Ir(111), with a quarter layer of O in fcc hollows (2×2), band of the bend of CH bonded to two C and Ir (mixed with the C-C stretch of CH bonded to two C and Ir; the 5th highest in wavenumber of 6 such; 4 modes per cell) at the reacting site after the step RuCp2 → Ru(C5H5)* + C5H5*, 1.0 nm² cell; rev-vdW-DF2 (remark: such values missed their lab check in r2SCAN+rVV10; the product may have lower forms); harmonic freq. (intensity-weighted avg.): 928 cm-1
β-gallium(III) oxide in C2/m, complex formed by titanium on the gallium site and silicon on the gallium site, charge +1, spin 1/2, on the Ga site with 4 O at a mean 1.84 Å and the Ga site with 6 O at a mean 2.00 Å, about Cs symmetry, nucleus: Ti with 6 O at 1.96 to 2.14 Å, part of the defect and with the most spin; DD-PBE0 on HSE06 geometries (remark: not checked against measurements); ⁴⁷Ti QCC: 46.8 MHz